Simulation summary

Formula	Symmetry	System	Method	Result	lab value
1T-platinum disulfide	-	-2.4% isotropic strain within the (0001) plane	rev-vdW-DF2	unit-cell parameter a 3.501 angstrom; cell parameter along the c axis 5.165 angstrom; crystallographic density Dx 7.851 g/cm3; average nearest-neighbour interatomic distance 2.387 angstrom; shortest Pt–X distance (X in the first shell) 2.387 angstrom; d_max from Pt to its first coordination shell 2.387 angstrom	unstrained PtS2 (CdI2 type, P-3m1): a = 3.544, c = 5.029 Å; unstrained PtS2 (hexagonal, P-3m1): density 7.66 g/cm³ (powder)
ordered MgSn₀.₅Si₀.₅O₃	No. 146	uniaxial [0001] strain of +2.4%	PBE	unit-cell parameter a 5.070 angstrom; cell parameter along the c axis 14.11 angstrom; crystallographic density Dx 4.622 g/cm3; average nearest-neighbour interatomic distance 1.904 angstrom; shortest Sn–X distance (X in the first shell) 2.044 angstrom; d_max from Sn to its first coordination shell 2.133 angstrom	-
InGaAl2Se6	Cm	-1.2% biaxial strain in the (001) plane	r2SCAN	unit-cell parameter a 16.62 angstrom; b 3.758 angstrom; cell parameter along the c axis 10.70 angstrom; crystallographic density Dx 4.261 g/cm3; average nearest-neighbour interatomic distance 2.421 angstrom; shortest Se–X distance (X in the first shell) 2.339 angstrom	-
MnCo2Ge	Fm-3m	-	PBEsol	unit-cell parameter a 5.653 angstrom; crystallographic density Dx 9.024 g/cm3; average nearest-neighbour interatomic distance 2.448 angstrom	a = 5.748 Å
RbAu	Pm-3m	-	PBE	unit-cell parameter a 4.196 angstrom; crystallographic density Dx 6.348 g/cm3; average nearest-neighbour interatomic distance 3.634 angstrom; shortest Au–X distance (X in the first shell) 3.634 angstrom; d_max from Au to its first coordination shell 3.634 angstrom	a = 4.093 Å (CsCl type), density 6.78 g/cm³ (CsCl type)
wurtzite InN	P63mc	+0.8% biaxial strain in the (0001) plane	LDA	unit-cell parameter a 3.526 angstrom; cell parameter along the c axis 5.618 angstrom; crystallographic density Dx 7.071 g/cm3; average nearest-neighbour interatomic distance 2.141 angstrom; shortest N–X distance (X in the first shell) 2.141 angstrom; d_max from N to its first coordination shell 2.146 angstrom	unstrained InN (wurtzite, P63mc): a = 3.54, c = 5.74 Å, density 6.88 g/cm³ (300 K)
Ba₂ScTaO₆	No. 25	-	r2SCAN	unit-cell parameter a 4.104 angstrom; b 8.323 angstrom; cell parameter along the c axis 4.130 angstrom; crystallographic density Dx 7.023 g/cm3; average nearest-neighbour interatomic distance 2.160 angstrom; shortest Ba–X distance (X in the first shell) 2.796 angstrom	-
ordered Ge₁.₅Si₁.₅N₄	No. 5	-3% isotropic strain within the (100) plane	PBEsol	unit-cell parameter a 9.392 angstrom; b 6.439 angstrom; cell parameter along the c axis 6.379 angstrom; crystallographic density Dx 4.839 g/cm3; average nearest-neighbour interatomic distance 1.750 angstrom; shortest Si–X distance (X in the first shell) 1.719 angstrom	-